DFT results

GGA-PBEsol predicts that NiFe2ZnN in P4/mmm, tetragonal has a net magnetic moment of 0.7 μB per atom.